First-principles data

Mn2Cl2BrI (R3m), -0.5% uniaxial strain along [0001] by rev-vdW-DF2 => average electron effective mass 2.08 m0
Ga1 In1 S3 (No. 36), +1% axial strain in the [001] direction by rev-vdW-DF2 => average electron effective mass 0.18 m0
Cd1 F4 Pb1 (No. 123), at 15 GPa by r²SCAN => average electron effective mass 0.45 m0
YOCl (Pmmn) by MGGAC => average electron effective mass 0.98 m0